{"compound": "gaseous PFBr⁻", "system": "anion of: bromofluorophosphorus", "method": "ωB97M-V//ωB97X-D3(BJ)", "spin degeneracy of the electronic ground state": 1}
{"compound": "(-111) face of bare monoclinic HfO2", "system": "ordered monolayer of the phosphonic acid C11H25O3P (R-PO(OH)2 → RPO3H* + H*, R = undecyl, H* on a surface anion)", "method": "rev-vdW-DF2", "remark": "this kind of calculation missed its lab check; at one density or more, a proton has passed between the heads, so the equation gives their average form; at one density or more, protons moved, so the layer isn't quite the equation's product", "molecular surface concentration (2.29 or 4.58, whichever has the lower energy per molecule) [molecules/nm²]": 2.29}
{"compound": "amorphous SiO2 with 4.1 OH per nm²", "system": "Zr atom (in ClZr; bonded to Cl, and to 3 O of the surface) of the adsorbed product of the step O-H* + (O)2ZrCl2* → (O)3ZrCl* + HCl (earlier: ZrCl4 binds at O-H and loses Cl as HCl, then the grafted group loses Cl as HCl to another O-H), coverage 0.69 per nm²", "method": "r2SCAN+rVV10", "remark": "one small patch, and a learned potential made the glass; the surface is metastable, as it has a lower form; the product may have lower forms", "Zr–Cl bond length [Å]": 2.35, "distance from Zr to the nearest surface O atom [Å]": 1.90, "maximum Zr–O bond distance to the substrate [Å]": 1.99, "height relative to the topmost heavy atom of the surface before adsorption [Å]": 0.3}
{"compound": "dissociation of adsorbed H2 into 2 H adatoms on Mo(110) with N(CH3)2 preadsorbed at 2.7 nm⁻²", "system": "in-plane cell area 1.12 nm²", "method": "optB88-vdW//rev-vdW-DF2", "remark": "the same calculation in rev-vdW-DF2 missed its lab check on clean surfaces' barriers; an adsorbed state may be short-lived; the top lies below the separated reactants or products", "barrier height from the adsorbed reactant to the transition state [eV]": -0.01}